optB88-vdW predicts that ZnCd3S2Te2 in Cm (remark: doubtful: it includes the strain energy of another functional's geometry) has a formation energy per atom of -0.56 eV per atom.
vdW-DF-cx gives K4ZnSb2 in No. 166 a formation energy per atom of -0.45 eV per atom.
DFT-PBEsol gives MgZnCdSe2Te in No. 8 a formation energy per atom of -0.66 eV per atom.
r2SCAN+SOC gives Ti3TaSn2 in No. 164 a formation energy per atom of -0.33 eV per atom.
OFR2 gives K2TiRuC6 in No. 225 a formation energy per atom of 1.37 eV per atom.
r2SCAN+rVV10 predicts that CaNi2PtAl2 in No. 65 has a formation energy per atom of -0.71 eV per atom.
DFT-PBEsol predicts that Ga3Al2N4As in No. 8 has a formation energy per atom of -0.68 eV per atom.
DFT (LDA) predicts that LuTi2Ga4 in No. 139 (remark: doubtful: it includes the strain energy of another functional's geometry) has a formation energy per atom of -0.57 eV per atom.
SevenNet-0 (machine-learned potential) predicts that Nb2TaMo3 in No. 10 has a formation energy per atom of -0.17 eV per atom.
DFT-PBEsol gives sodium tetrafluoroaurate(III) (NaAuF4) in No. 140 a formation energy per atom of -1.72 eV per atom.
HSE06+D3(BJ) gives HfSn2Se4Te2 in C2/m (remark: doubtful: it relaxed to a cell whose proportions differ from the given one's by over 8%) a formation energy per atom of -0.65 eV per atom.
DFT-PBEsol predicts that KNa2CuO2 in No. 139 has a formation energy per atom of -1.11 eV per atom.
r2SCAN+rVV10 gives Ge3S4Se2 in P3m1 a formation energy per atom of -0.28 eV per atom.
PET-OMat-S (machine-learned potential) gives CsMgInBr2Cl4 in No. 5 a formation energy per atom of -1.67 eV per atom.
hybrid DFT (HSE06) gives InAl4NAs4 in No. 44 a formation energy per atom of -0.49 eV per atom.
DFT (r2SCAN) predicts that Ba4SnSiTe8 in No. 6 has a formation energy per atom of -1.28 eV per atom.